First-principles data

| crystal | symmetry | system | theory | remark | result |
|---|---|---|---|---|---|
| dipolar dissociation (DD) channel e⁻ + AsOCl → O⁻ + [AsCl]⁺ + e⁻ (gas phase) | - | - | r²SCAN-D4//ωB97X-D3(BJ) | not checked against measurements | thermochemical threshold energy at 0 K 12.77 eV |
| aqueous conversion of [In(C2H3N3)2(H2O)4]³⁺ (octahedral, singlet, ligand bound by 2 ring N, protonated at ring N ×2) to [In(C2H3N3)2(H2O)5]³⁺ (pentagonal bipyramidal, singlet, ligand bound by 2 ring N, protonated at ring N ×2) | - | balanced by liquid water; ligand, in any protonation state: 1,2,4-triazole | LC-ωPBE-D3(BJ)/SMD//B3LYP-D4 with no outer waters | not checked against measurements | standard Gibbs energy change at 25 °C 5.9 kJ/mol |
| Si at the coincidence-site-lattice interface Ru(0001)/β-Si<sub>3</sub>N<sub>4</sub>(0001) | - | substituting on the most open Ru site, one solute atom per 1.58 nm², matched at 25:3 surface cells, rotated by 30°, Si3N4 strained by 2.6% and 2.6% | r²SCAN | not checked against measurements; an idealized interface, with no sites tried inside the Si3N4 | segregation energy from a substitutional site in bulk Ru (negative if bound) -0.73 eV |
| freestanding Hf<sub>0.5</sub>Zr<sub>0.5</sub>O<sub>2</sub> membrane with (001) faces and 6 cation layers, derived from the antipolar orthorhombic Pbca polymorph | - | indexed on a 10.0 × 5.2 × 5.1 Å cell, Hf and Zr in alternate planes, in-plane lattice relaxed, with areas as cut, bare | one-shot HSE06 on r²SCAN+rVV10 orbitals and geometries | not checked against measurements; the k-mesh can miss a band edge | ionisation energy (mean of both faces) 7.82 eV; electron affinity (mean of both faces) 2.72 eV; computed band gap (counting any surface states) 5.1 eV |
| gaseous tetraisopropoxozirconium (Zr(OiPr)4) | - | Zr atom (bonded to 4 O), isolated molecule | r²SCAN+rVV10 | - | shortest bond length Zr-O 1.93 Å; longest bond length Zr-O 1.94 Å |
| Mn-substituted Pbca Hf<sub>0.5</sub>Zr<sub>0.5</sub>O<sub>2</sub> (antipolar orthorhombic), Mn/(all cations) = 3.12%, compensating O vacancy site fraction = 1.56% | - | stress-free, one quasi-random Zr16Hf15MnO63 cell | r²SCAN+rVV10 | not checked against measurements | energy relative to the polar Pca21 phase -13.6 meV per formula unit |
| a-InGaZnO<sub>4</sub> | - | Zn atom (bonded to 4 O; 3.17 Å from the defect) at an O vacancy holding two H (charge 0; as two H on metals; the missing O was bonded to 2 In and 1 Zn; nearest metals In at 2.0 Å, In at 2.4 Å, Zn at 3.2 Å, Ga at 3.3 Å and Ga at 3.6 Å) | r²SCAN | such values missed their lab check; a learned potential made the glass | quadrupole coupling C_Q of ⁶⁷Zn 35.5 MHz; field-gradient asymmetry η 0.62 |
| single Mo atom adsorbed on W(211) | - | - | GGA-PBEsol | - | distance to the nearest W atom (at the easiest hop's saddle) 2.38 Å; height above the clean surface's outermost atom (at the easiest hop's saddle) 1.10 Å; Bader charge (at the easiest hop's saddle) -0.07 e; magnitude of its Hirshfeld spin moment (at the easiest hop's saddle) 0.00 μB |
| a-In–Ga–Zn–O with cation ratio In:Ga:Zn = 2:1:1 | - | O atom (bonded to 2 In and 1 Zn; 3.95 Å from the defect) at an O vacancy holding one H (charge -1; as H on metal; the missing O was bonded to 1 In, 1 Ga and 1 Zn; nearest metals In at 2.2 Å, In at 2.6 Å, Ga at 3.3 Å, Zn at 3.6 Å and Ga at 3.8 Å) | r²SCAN | such values missed their lab check; a learned potential made the glass; it may ionize in a larger cell; metals trap two of the electrons, and in HSE06 such forms are almost never as stable as charge +1; includes a lasting rearrangement of the glass | quadrupole coupling C_Q of ¹⁷O 4.95 MHz; field-gradient asymmetry η 0.38 |
| hexagonal tantalum nitride TaN | P-6m2 | free-standing 1.3 nm thick (0001) film, 9 atomic layers, both faces Ta-terminated, 300 K, current along [11-20] | PBEsol + non-self-consistent spin-orbit coupling on rescaled r²SCAN geometries | not checked against measurements; functionals differ widely on its moments | ballistic conductance per width 8.18 G₀/nm; ballistic conductance per cross-sectional area 0.490 ×10¹⁵ S/m²; ratio to the bulk's ballistic conductance per area 25.8; ratio to the bulk's conductivity (at the same constant relaxation time) 25.2 |
| F-terminated bixbyite In<sub>2</sub>O<sub>3</sub>(111) (3.4 F nm⁻²) | - | reaction In* + F* + Ga(NMe2)3(g) → In(NMe2)* + GaF(NMe2)2(g) at a top In atom (originally bonded to 3 O and 3 F), 1.78 nm² cell | ωB97M-V//r²SCAN+rVV10 | not checked against measurements | reaction energy of the ligand's uptake 0.05 eV |
| wurtzite-structure GaN with 41.7% of its cation sites occupied by Gd | - | stress-free, one quasi-random Ga28Gd20N48 cell, single domain | r²SCAN+rVV10 | this method missed its lab check | piezoelectric constant d33 18.7 pm/V; piezoelectric constant d31 -8.8 pm/V; piezoelectric constant d15 -7.8 pm/V; piezoelectric constant d33,f of a clamped film (along c) 8.44 pm/V |
| decomposition of adsorbed CCHC(O)CHC to adsorbed CCHCO and adsorbed CHC on the Rh(211) surface | - | - | r²SCAN+rVV10//rev-vdW-DF2 | not checked against measurements; the slab's lower magnetic state isn't used | reaction energy (each species adsorbed separately) -0.81 eV |
| bare Cu(111) surface | - | C atom (bonded to 2 H, C and Al, and to Cu of the surface) of intact adsorbed AlEt3, coverage 1.14 per nm² | PBEsol ΔSCF on r²SCAN+rVV10 geometries | its lab check passed, but had no case like this | core-level C 1s binding energy (from the Fermi level, calibrated to one measured line) 283.73 eV |
| polar orthorhombic (Pca21) ZrO2 with Sm on 6.25% of the cation sites and compensating vacancies on 1.56% of the O sites | - | stress-free, one quasi-random Zr30Sm2O63 cell | r²SCAN+rVV10 | - | effective coordination number of Sm 6.5; mean bond length of Sm 2.323 Å; effective coordination number of Zr 6.6; mean bond length of Zr 2.144 Å; effective coordination number of O 3.4; mean bond length of O 2.149 Å |
| low quartz (SiO<sub>2</sub>) | - | P-on-Si substitution next to a N-on-O substitution, charge -1, spin 1/2, about C1 symmetry, nucleus: N with 1 P at 1.56 Å and 1 Si at 1.63 Å, part of the defect, 1.56 Å from the atom with the most spin | HSE | this charge is never the stable one | net p spin on the atom (in its PAW sphere) 0.029 electrons |
| the gas-phase dissociation W(O)Me → WMe + O | - | - | B2GP-PLYP-D3(BJ)//ωB97X-D3(BJ) | not checked against measurements | bond dissociation energy at 0 K 7.51 eV |
| gas-phase reaction ZnMe(O2CH) → ZnHMe + CO2 | - | - | transition-state theory on CCSD(T)//PBE0-D3(BJ) | not checked against measurements | log10 of the high-pressure rate constant in s⁻¹ (200 °C) -3.4; log10 of the high-pressure rate constant in s⁻¹ (300 °C) -0.4; log10 of the high-pressure rate constant in s⁻¹ (400 °C) 1.7 |
| α-Al2O3 | R-3c | Co on Al's site, in its lowest form at each charge | HSE | the supercell may bias an open shell's anisotropy; not checked against measurements | lowest principal value of the elastic dipole (positive if it expands the crystal) (charge +1, Fermi level at the valence band top) -2.7 eV; middle principal value of the elastic dipole (positive if it expands the crystal) (charge +1, Fermi level at the valence band top) -2.7 eV; highest principal value of the elastic dipole (positive if it expands the crystal) (charge +1, Fermi level at the valence band top) 4.7 eV |
| hydrogen-terminated silicon (100)-(2×1) with singly capped dimer atoms and 1.7 × 10¹⁴ cm⁻² of fluorine in place of hydrogen | - | recoil ejection of F from the surface, kick along the outward normal to the F atom, which has 1 F-Si bond to the surface and is outermost, 1.18 nm² cell at 0 K | r²SCAN | this method missed its lab check on differences between elements' cohesive energies | frozen-atom removal energy (to take neutral F far away with every atom frozen) 5.82 eV |
| La,F-codoped polar orthorhombic Hf<sub>0.5</sub>Zr<sub>0.5</sub>O<sub>2</sub> (Pca2₁) with La on 12.5% of cation sites and F on 6.25% of anion sites | - | stress-free, one quasi-random Hf14Zr14La4O60F4 cell, uniform polarization reversal through the tetragonal structure | DFT-LDA | the same calculation in r2SCAN+rVV10 missed its lab check; the tetragonal structure is distorted; real films switch at far lower fields | intrinsic coercive field from the path's steepest slope (forward) 9.3 MV/cm; intrinsic coercive field from the path's steepest slope (backward) 7.4 MV/cm |
| bare Ru(0001) | - | reaction C5H7O2* + NH3 → Hacac + NH2* at a full inhibitor layer of acetylacetone (enol) (bound by Hacac → C5H7O2* + ½ H2; 2.5 per nm²), 1.57 nm² cell, gas at 10 Pa | transition-state theory on optB88-vdW//r²SCAN+rVV10 | r2SCAN+rVV10 missed its lab check on layers' densities and losses; a higher saddle may lie on the way; the loss may only thin the layer | log10 of the net rate per site in s⁻¹, ignoring competing reactions (150 °C) -6.0; log10 of the net rate per site in s⁻¹, ignoring competing reactions (250 °C) -4.7; log10 of the net rate per site in s⁻¹, ignoring competing reactions (350 °C) -3.7; log10 of the net rate per site in s⁻¹, ignoring competing reactions (450 °C) -3.0 |
| homogeneous gas reaction MoF<sub>6</sub> + H → MoF<sub>5</sub> + HF (abstraction by H) | - | - | CCSD(T)//ωB97X-D3(BJ) | the same calculation in ωB97M-V missed its lab check on transition metals' reaction enthalpies | reaction enthalpy at 298 K -213.4 kJ/mol |
| gaseous GaMe2(dmp) | - | name: (3-dimethylaminopropyl)dimethylgallium | binary-encounter-Bethe (BEB) theory on Hartree-Fock orbitals with an ωB97M-V threshold | not checked against measurements | total electron-impact ionization cross section at 10 eV 0.359 Å²; total electron-impact ionization cross section at 12 eV 1.09 Å²; total electron-impact ionization cross section at 15 eV 3.03 Å²; total electron-impact ionization cross section at 20 eV 8.19 Å²; total electron-impact ionization cross section at 30 eV 15.9 Å²; total electron-impact ionization cross section at 50 eV 22.6 Å² |
| initially clean AlN(10-10) with 1.1 nm⁻² of N replaced, each by 3 Cl | - | 0.93 nm² cell | r²SCAN+rVV10 | - | mean Bader charge before the modification (surface Al bonded to 1 Cl of the added atoms) 2.47 e; mean Bader charge after the modification (surface Al bonded to 1 Cl of the added atoms) 2.49 e; mean length of the intact back bonds to N before the modification (surface Al bonded to 1 Cl of the added atoms) 1.861 Å; mean length of the intact back bonds to N after the modification (surface Al bonded to 1 Cl of the added atoms) 1.877 Å |
| dipolar dissociation (DD) channel e⁻ + ScOBr → O⁻ + [ScBr]⁺ + e⁻ (gas phase) | - | - | CCSD(T)//ωB97X-D3(BJ) | not checked against measurements; some of this molecule's thresholds have a large triples correction | thermochemical threshold energy at 0 K 12.44 eV |
| H atom in an interstitial position near the boundary between monoclinic HfO<sub>2</sub>(001) and amorphous SiO<sub>2</sub> | - | 0.9 Å into the amorphous SiO2 from interface 1, bonded to 1 O at charge +1, bonded to 1 Si at charge -1 | HISS | one site in one model; the H stays a proton, with its electrons on the stack's own atoms; the same calculation in HSE06 missed its lab check | effective correlation energy U (charge 0) -3.36 eV |
| anatase polymorph of TiO<sub>2</sub> with 1 O-site vacancy and substitution of 2 Ti by Al per 12 formula units | - | one quasi-random cell, stress-free, space group P1, the ideal anatase cell's axes a ≤ b, single domain at 0 K and fixed strain | GGA-PBEsol | the same calculation in r2SCAN+rVV10 missed its lab check | permittivity between fields of ±1 MV/cm (along b) 44.1; polarization induced by 1 MV/cm (along b, in the stiffer sense) 3.80 μC/cm²; energy density stored at 1 MV/cm (along b, in the stiffer sense) 1.88 J/cm³; polarization induced by 1 MV/cm (along b, in the softer sense) 3.82 μC/cm²; energy density stored at 1 MV/cm (along b, in the softer sense) 1.89 J/cm³ |
| MgF2(110) | - | ligand transfer F* + BCl3 → Cl* + BFCl2, which hands Cl to a top Mg atom (originally bonded to 5 F), 1.58 nm² cell | RPBE//r²SCAN+rVV10 | not checked against measurements; the ligand ends on another atom | reaction energy (from the separated reactants to the separated products) -0.01 eV |
| wurtzite-structure Ga<sub>0.75</sub>Sc<sub>0.25</sub>N with 12.5% of its cation sites occupied by La | - | stress-free, one quasi-random Ga30Sc12La6N48 cell | r²SCAN+rVV10 | - | effective coordination number of N 3.6; mean bond length of N 2.010 Å |
| aqueous conversion of [Mn(HO2)2(H2O2)(OH)(H2O)2] (octahedral, quintet, ligand bound by 2 O and 1 OH, protonated at O ×3 and coordinated O) to [Mn(HO2)3(H2O)2] (square pyramidal, quintet, ligand bound by 3 O, protonated at O ×3) | - | balanced by liquid water; ligand, in any protonation state: peroxide | PBE0-D3(BJ)/SMD//B3LYP-D4 with no outer waters | not checked against measurements | standard Gibbs energy change at 25 °C -9.7 kJ/mol |
| a-In–Ga–Zn–O with cation ratio In:Ga:Zn = 2:1:2 | - | O atom (bonded to 2 In and 1 Ga; 2.06 Å from the defect) at an O vacancy (charge +2; the missing O was bonded to 1 Ga and 3 Zn; nearest metals Ga at 1.8 Å, Zn at 2.0 Å, Zn at 2.2 Å, Zn at 2.7 Å and In at 3.6 Å) | r²SCAN | such values missed their lab check; a learned potential made the glass | quadrupole coupling C_Q of ¹⁷O 4.75 MHz; field-gradient asymmetry η 0.47 |